Computed values

With r2SCAN+rVV10, we obtain for the band of the C-H stretch of CH3 bonded to Si (one mode per cell) at the reacting site after the step SiMe2(NMe2)2 → SiMe2(NMe2)* + NMe2* on bare monoclinic HfO2 (-111) slab (lateral cell size 1.3 nm²) (remark: not checked against measurements; the product may have lower forms) an infrared intensity per cell for polarization perpendicular to the surface of 0.5 km/mol.
Calculations on outward diffusion of N at the Si-terminated NbSi2(10-12) surface (the most weakly bound atom of an adsorbed layer of 4.9 N atoms/nm² (5 per cell), with the others left on the surface, from its most stable site up to 2.15 Å deep to that on the surface) with BEEF-vdW + harmonic transition-state theory on rescaled rev-vdW-DF2 geometries and vibrations (remark: not checked against measurements) yield a rate constant at 200 °C expressed as log₁₀(k/s⁻¹) of 7.7, a rate constant at 300 °C expressed as log₁₀(k/s⁻¹) of 8.7 and a rate constant at 400 °C expressed as log₁₀(k/s⁻¹) of 9.3.
With r2SCAN ΔSCF on HSE06 geometries, we obtain for an In atom (bonded to 5 O at 2.08 to 2.44 Å; 2.4 Å from the defect's centre; 6.0 Å into the amorphous InGaZnO4 from the other interface) at an O vacancy with added F (charge +1; 6.0 Å into the amorphous InGaZnO4 from the interface) in a stack of a-Al2O3 on a-InGaZnO4 (remark: atoms' shifts narrowly missed their lab check; one small model of the interface; includes a wider rearrangement of the stack) a core-level shift (CLS) of In 3d from its mean binding energy inside the pristine (defect-free) amorphous InGaZnO4 of 0.30 eV.
Calculations on the reaction cyclo[CH2CH2CHCHCH]* → CpH* + H* on Mo/Si-terminated tetragonal MoSi2(110) with RPBE//rev-vdW-DF2 (remark: not checked against measurements) yield a reaction energy for separately adsorbed reactants and products of 0.06 eV.
With rev-vdW-DF2//r2SCAN+rVV10, we obtain for the reaction Sn* + 4 F* + 3 C2H6(g) → Sn vacancy + SnF(C2H5)3(g) + 3 HF(g) at a top Sn atom (originally bonded to 6 F) on SnF4(001) (1.65 nm² cell) (remark: r2SCAN+rVV10 missed its lab check on which materials etch) an overall ΔE per removed atom of 5.24 eV.
With transition-state theory on ωB97M-V//r2SCAN+rVV10 with a CCSD(T) cluster correction, we obtain for the reaction Ge-H* + SiH2Cl2 → Ge-SiH2Cl* + HCl (ligand exchange on a hydrogen-ended surface) on Ge(100)-(2×1):H, one H per surface dimer atom (1.28 nm² slab cell) (remark: not checked against measurements) a log k (base 10, s⁻¹) referenced to the adsorbed state, T = 300 °C of -3.9 and a log k (base 10, s⁻¹) referenced to the adsorbed state, T = 400 °C of -1.4.
With r2SCAN + T-matrix and Boltzmann transport, we obtain for Ni on In's site in zinc-blende InP in F-43m (charge -1, 2 unpaired electrons, no free-carrier scattering, 1e20 defects/cm³) (remark: this method missed its lab check on dopants that give free carriers; the defect's scattering is probably a little low; leaves out scattering by the defect's spin or reorientation) a κ_L at 200 K of 22.8 W/(m K), a κ_L at 400 K of 14.3 W/(m K) and a κ_L at 600 K of 10.6 W/(m K).
With r2SCAN+rVV10, we obtain for the 180° domain wall parallel to (10-10) in Al0.667Ca0.167Hf0.167N (wurtzite, P6_3mc) (IDB* zigzag wall, one random alloy configuration, 216-site supercell) an a_single-domain of 3.314 Å and a single-domain lattice constant c of 5.078 Å.
With ωB97X-D3(BJ), we obtain for the gas-phase ligand exchange Ru(dmpd)2 + AlCl3 → Ru(dmpd)Cl + Al(dmpd)Cl2 (dmpd: 2,4-dimethylpentadienyl) a change in entropy from reactants to products at 298 K and 1 bar of 59.4 J/(mol K) and a ΔZPE of reaction of -6.5 kJ mol⁻¹.
Calculations on Ta(NtBu)(NEt2)3 adsorbed on Si(100)-(2×1), with one F on each dimer atom (coverage 0.42 per nm², reacted: TaC16H39N4F (with F from the surface, on Si)) with RPBE-D3//r2SCAN+rVV10 (remark: not checked against measurements; other products may be lower) yield a ΔE_ads, reactive, from the gas phase (exothermic < 0) of -0.91 eV.
Calculations on the aqueous cleavage of the Si-Ge bond of Si(OH)-Ge at a corner of a ten-atom cage cut from silicon and capped with H, as on a (111) face, with Si elsewhere (a cluster model of SiGe) by OH⁻ (3 additional explicit water molecules, 1 M etchant, direct pathway without adduct formation) with r2SCAN-D4/SMD//B3LYP-D4 (remark: this method missed its lab check) yield a ΔG of the reactant complex vs. separated reactants (25 °C) of -23.7 kJ mol⁻¹, a G_rel(TS1) for Si-O formation, Si-Ge scission and H transfer (T = 25 °C, separated reactants = 0) of 40.3 kJ mol⁻¹, a Gibbs free energy change from the separated reactants to the bond-cleaved intermediate bearing a new group on the central atom at 25 °C of -11.0 kJ mol⁻¹, a ΔG of TS2 vs. separated reactants (H transfer, 25 °C) of -8.1 kJ mol⁻¹ and a relative free energy of the product complex (PC) at 25 °C, with the sum of the isolated reactants set to zero of -63.5 kJ mol⁻¹.
Calculations on Ag impurity at the Σ9 (114)[1-10] symmetric tilt grain boundary in face-centered cubic Rh (solute on the Rh site 1.1 Å away from the interface plane, boundary area of 1.23 nm² per solute atom) with r²SCAN (remark: this method missed its lab check) yield a segregation energy ΔE_seg from a bulk Rh substitutional site (negative if bound) of -0.24 eV.
Calculations on a Ga atom (with a share of the trapped electrons; neighbours O at 1.89, 1.92 and 2.00 Å; nearest metal In at 2.75 Å; 1.61 Å from the defect) at an O vacancy with one H 2.3 Å away (charge -1; as H on metal; the missing O was bonded to 1 In, 2 Ga and 1 Zn; the metals nearest to the vacant site are Ga at 1.6 Å, In at 1.7 Å, Ga at 2.5 Å, Zn at 2.6 Å and In at 3.7 Å) in amorphous phase of In-Ga-Zn-O with 1:2:1 cation stoichiometry with HSE06 ΔSCF on r2SCAN geometries (remark: not checked against measurements; a learned potential made the glass; metals trap two of the electrons, and in HSE06 such forms are almost never as stable as charge +1; without the cell's charged background, about 0.2 eV higher per unit of positive charge) yield a Ga 2p BE shift vs. mean Ga BE of the defect-free film of -0.93 eV.
With harmonic transition-state theory on optB88-vdW//rev-vdW-DF2, we obtain for the reaction CCCHCHO* + O* → CCCHCO* + OH* on Ir(100) (remark: the same calculation in rev-vdW-DF2 missed its lab check on barriers) a log10(k_f/s⁻¹) at 200 °C, per site at unit coverages of -0.7, a log10(k_f/s⁻¹) at 300 °C, per site at unit coverages of 1.7, a log10(k_f/s⁻¹) at 400 °C, per site at unit coverages of 3.4 and a log10(k_rev/s⁻¹) at 300 °C, per site at unit coverages of -1.3.
With DFT-LDA, we obtain for wz-AlN:In,Lu with 4.17% In and 4.17% Lu as percentages of all cation sites (stress-free, one Al44In2Lu2N48 SQS, most favourable unconstrained ferroelectric reversal path identified in a cell of 48 f.u.) (remark: not checked against measurements) an energy barrier for polarization reversal of 86.5 meV per formula unit.
Calculations on Hf(HI)NI3(ads) → HfNI3(ads) + HI(ads) on mixed-terminated (Hf/N) HfN(100) with rev-vdW-DF2 (remark: this method missed its lab check; freeing the products takes more than this barrier; only an estimate, as no saddle converged; a reactant or product has no intact minimum) yield an activation energy from the adsorbed reactant of 0.28 eV.